DFT results

We ran LDA on S replacing I (S_I) in KIF₄ (potassium tetrafluoroiodate) (Fmmm) (1 out of 4) and found that its net magnetic moment of the simulation cell (spin only) is 1 Bohr magnetons and its highest spin magnetic moment among all atomic sites is 0.632 Bohr magnetons.

We ran LDA on a neutral N monovacancy (V_N) (site 2 of 4) in Sc₂YInN₄ (Pmm2) (periodic cell with 32 atoms) (remark: doubtful) and found that its net magnetic moment of the simulation cell (spin only) is 0.000 Bohr magnetons and its highest spin magnetic moment among all atomic sites is 0.000 Bohr magnetons.

When N replacing O (N_O) (site 2 of 3) in θ-alumina (C2/m) (1 out of 18) is calculated with PBE+D3(BJ), the net magnetic moment of the simulation cell (spin only) is 1 Bohr magnetons and the highest spin magnetic moment among all atomic sites is 0.552 Bohr magnetons.

We ran PBE on Bi replacing Se (Bi_Se) in Sn₂S₃Se (R3̄m) (1 out of 4) (remark: doubtful) and found that its net magnetic moment of the simulation cell (spin only) is 0.009 Bohr magnetons and its highest spin magnetic moment among all atomic sites is 0.002 Bohr magnetons.